DFT results

* amorphous In-Ga-Zn oxide (In:Ga:Zn = 1:3:6), O atom (bonded to 1 Ga and 3 Zn; 3.84 Å from the defect) at an O vacancy holding two H (charge 0; as two H on metals; the missing O was bonded to 4 Zn; nearest metals Zn at 1.8 Å, Zn at 2.1 Å, Zn at 2.4 Å, Zn at 2.8 Å and Ga at 3.4 Å): LAK on r²SCAN geometries (remark: such values missed their lab check; a learned potential made the glass) C_Q (e²qQ/h) of ¹⁷O 2.88 MHz